{"formula": "β-Ga2O3", "sg": "C2/m", "case": "Ca–Li complex (Ca_Ga–Li_Ga), charge -2, spin 1/2, on the Ga site with 4 O at a mean 1.84 Å and the Ga site with 6 O at a mean 2.00 Å, about C1 symmetry, nucleus: Ca with 6 O at 2.15 to 2.36 Å, part of the defect, 2.28 Å from the atom with the most spin", "xc": "HSE", "remark": "the isotropic part lacks core polarization", "⁴³Ca hyperfine tensor eigenvalue of smallest absolute value [MHz]": 3.50, "middle principal ⁴³Ca hyperfine interaction constant by absolute value [MHz]": 3.74, "largest-magnitude principal value of the ⁴³Ca hyperfine tensor [MHz]": 4.04}